First-principles data

Task: estimate the PBE+D3(BJ) result for a two-dimensional crystal of indium sulfide (InS) (bilayer, one layer rotated by 180°, S directly above S).
Answer: EA 4.64 eV

Task: estimate the HSE result for a two-dimensional crystal of tin sulfide (SnS₂) (parallel bilayer, S-on-Sn stacking).
Answer: EA 5.15 eV